tetragonal barium molybdenum sulfide Ba2MoS4 (space group #139); r2SCAN; a-axis length: 4.674 angstrom; unit-cell parameter c: 16.09 angstrom; D_calc: 4.712 g/cm3; mean nearest-neighbour (NN) spacing: 2.630 angstrom; mean S NN distance: 2.466 angstrom
monoclinic MgAu6Zn5 intermetallic (space group #12); r2SCAN; a-axis length: 7.864 angstrom; cell parameter along the b axis: 13.21 angstrom; unit-cell parameter c: 4.456 angstrom
Ca2Mn2O2SSe (space group P1); HSE06; a-axis length: 5.883 angstrom; cell parameter along the b axis: 7.057 angstrom; unit-cell parameter c: 7.654 angstrom
monoclinic InAl3AsSb3 (space group #6), point defect Te_Sb (next to 2 Al and 2 In), 1 in 12; r2SCAN; a-axis length: 7.543 angstrom; cell parameter along the b axis: 4.357 angstrom; unit-cell parameter c: 7.553 angstrom; average of the 4 shortest interatomic distances from the doping site: 2.811 angstrom; per-atom volume change ΔV/V0: 0.683 %
NbVMo6 (space group Amm2), Hf substituting for Nb, 1 in 4; r2SCAN; a-axis length: 4.452 angstrom; cell parameter along the b axis: 6.307 angstrom; unit-cell parameter c: 8.919 angstrom; average of the 8 shortest interatomic distances from the doping site: 2.763 angstrom; per-atom volume change ΔV/V0: 0.446 %
tetragonal calcium lanthanum silver fluoride Ca2LaAgF8 (space group #139), point defect Sr_Ca, 1 in 4; r2SCAN; a-axis length: 5.630 angstrom; unit-cell parameter c: 11.34 angstrom; average of the 8 shortest interatomic distances from the doping site: 2.484 angstrom; per-atom volume change ΔV/V0: 2.494 %
orthorhombic indium gallium antimonide In5GaSb6 (space group #25), point defect P_Sb (site 3 of 4), 1 in 12; r2SCAN; a-axis length: 4.547 angstrom; cell parameter along the b axis: 13.65 angstrom; unit-cell parameter c: 6.424 angstrom; average of the 4 shortest interatomic distances from the doping site: 2.605 angstrom; per-atom volume change ΔV/V0: -2.558 %
monoclinic Co3AgCu intermetallic (space group #6), point defect Mg_Cu (site 2 of 2), 1 in 8; PBEsol; a-axis length: 2.560 angstrom; cell parameter along the b axis: 4.172 angstrom; unit-cell parameter c: 11.36 angstrom; average of the 12 shortest interatomic distances from the doping site: 2.580 angstrom; per-atom volume change ΔV/V0: 1.002 %
rhombohedral barium lanthanum ruthenium oxide Ba2LaRuO6 (space group #148), point defect Te_Ru, 1 in 4; r2SCAN (remark: not the ground state); a-axis length: 6.089 angstrom; unit-cell parameter c: 14.74 angstrom; average of the 6 shortest interatomic distances from the doping site: 1.933 angstrom; per-atom volume change ΔV/V0: 0.569 %
tetragonal WNi6Ga intermetallic (space group #123), point defect In_Ga, 1 in 4; r2SCAN; a-axis length: 3.586 angstrom; unit-cell parameter c: 7.174 angstrom; average of the 12 shortest interatomic distances from the doping site: 2.600 angstrom; per-atom volume change ΔV/V0: 1.716 %
Ba2CoAgN (space group P4/mmm); r2SCAN; a-axis length: 5.797 angstrom; unit-cell parameter c: 3.528 angstrom
monoclinic K2Mg3SiP4 (space group #5), point defect Sb_Mg (site 1 of 3), 1 in 9; r2SCAN; a-axis length: 5.968 angstrom; cell parameter along the b axis: 13.86 angstrom; unit-cell parameter c: 6.047 angstrom; average of the 4 shortest interatomic distances from the doping site: 2.639 angstrom; per-atom volume change ΔV/V0: 3.013 %